DFT results

Formula & Symmetry & System & Method & Remark & Result \\
\hline
TaNbC$_{2}$ & P$\bar{6}$m2 & - & LDA & - & volume 12.7 Å³/atom \\
InGa$_{5}$P$_{3}$As$_{3}$(10$\bar{1}$0) surface & P31m & 12.0 Å slab & HSE06@PBE & - & ionization potential 5.52 eV \\
SnGeO$_{4}$(100) surface & Cmmm & 9.8 Å slab & vdW-DF-cx & doubtful: it includes the strain energy of another functional's geometry & surface energy 1.38 J/m2 \\
Si$_{3}$CGe$_{2}$ & P3m1 & - & PBE & - & density of states within about 0.4 eV of the Fermi level 0.130 states/eV per atom \\